Formula; Space group; Method; Result
CuZrAs2; P4/nmm, no. 129; r²SCAN; "reflectance (λ = 450 nm) 47 %; reflectance (λ = 550 nm) 54 %; reflectance (λ = 633 nm) 58 %; reflectance (λ = 650 nm) 58 %"
Al5Ag5SrBa; Amm2, no. 38; r²SCAN; "hyperbolic spectral bandwidth Δ(ħω) 0.00 eV; average imaginary part of the interband relative permittivity (800–2500 nm) 35"
Ag6BO8S; I4_1/amd, no. 141; r²SCAN; "average net Bader charge per Ag atom 0.67 e; average net Bader charge per B atom 2.41 e; average net Bader charge per S atom 4.06 e; average net Bader charge per O atom -1.31 e"
BiAgSrS3; P2_1/m, no. 11; r2SCAN with spin–orbit coupling; "valence-band spin splitting 0.00 meV; valence-band linear Rashba/Dresselhaus spin-splitting coefficient 0.00 eV Å; conduction-band spin splitting 0.00 meV; spin-splitting coefficient αCB 0.00 eV Å"
IrLiTeO6; P-31c, no. 163; r²SCAN; "O 2p PDOS per atom integrated over occupied states 4.9; DOS-weighted average of E − EF over occupied O 2p states -3.98 eV"
Ba3CaPa2N6; C2/m; r²SCAN; "N 2p PDOS per atom integrated over occupied states 4.2; nitrogen 2p band centre (filled states only, valence band top at zero) -1.71 eV"
Ag2LiSbCl6; R3, no. 146; r2SCAN shifted to the HSE06 gap; "direct-transition absorption onset at α = 1 × 10⁴ cm⁻¹ 4.18 eV; calculated energy difference ΔE (absorption onset minus band gap) 0.15 eV; direct-transition absorption onset at α = 10 × 10⁴ cm⁻¹ 4.21 eV; optical absorption coefficient for vertical transitions at a wavelength of 589 nm 0.00 per μm; ideal PCE at 0.5 μm absorber thickness (direct transitions only) 0.0 %"
Ga6Ta10C; P-31m, no. 162; r²SCAN; total DOS at the Fermi energy calculated with SOC 0.53 per eV per atom
Y3Mg2Pt3In; Amm2; r²SCAN; "real dielectric function ε1(633 nm) -0.92; imaginary relative permittivity (2nk) at 633 nm 15"
Cu5Ba2F14; C2/c, no. 15; r2SCAN+U; total magnetic moment per atom 0.00 μ_B/atom
Rh3MnV2; Cmmm, no. 65; r²SCAN; "ωp 4.54 eV; RMS Fermi velocity 4.12 ×10⁵ m/s; product of electrical resistivity ρ and carrier mean free path λ 10.7 ×10⁻¹⁶ Ω m²; plasma frequency along the direction where it is lowest 3.56 eV; ωp,max 5.14 eV; resistivity–mean free path product along the best axis 8.60 ×10⁻¹⁶ Ω m²"
Ga3RhZr3; Cmcm, no. 63; r²SCAN; V/N 18.1 A^3/atom
CdH2Cl2; C2/m; r2SCAN+rVV10; "principal component of the electric field gradient at the chlorine site -2.84 ×10²¹ V/m²; quadrupole asymmetry parameter for chlorine 0.01; magnitude of CQ(Cl) 5.61 MHz; highest pure quadrupole resonance frequency of chlorine 2.81 MHz"
PuNiGa; P-62m; r²SCAN; (ρλ)_max (worst transport axis) 71.2 ×10⁻¹⁶ Ω m²
Fe4Ni3; P6/mmm; r²SCAN; V/N 11.6 A^3/atom
Al3CuNi2Hf3; P-62m, no. 189; r²SCAN; "Al 3p PDOS per atom integrated over occupied states 2.5; DOS-weighted average of E − EF over occupied Al 3p states -3.36 eV"